Simulation summary

compound & space group & system & method & height above the unrelaxed terrace [Å] & shortest Br-Cu distance [Å] \\
\hline
Cu & Fm-3m & adsorbed atomic Br on the (100) surface, unreconstructed, with the step along [011], on the vicinal (9 -1 1) surface with terraces 11.4 Å wide, one Br per 7.6 Å of step, with Br in the terrace's middle, bonded to 1 Cu of the terrace & DFT (PBEsol) & 2.26 & 2.28 \\